r²SCAN predicts that an O atom (bonded to 2 In and 2 Zn; 3.03 Å from the defect) at interstitial H (charge +1; as a hydroxyl; nearest metals Zn at 2.4 Å, Zn at 2.4 Å, In at 2.7 Å, In at 2.7 Å and In at 2.7 Å) in low-density non-crystalline InGaZnO₄ (mass density 5.24 g/cm³) (remark: such values missed their lab check; a learned potential made the glass) has a ¹⁷O quadrupole coupling C_Q (eQV_zz/h) of 1.65 MHz and an asymmetry parameter η of the electric field gradient tensor of 0.17.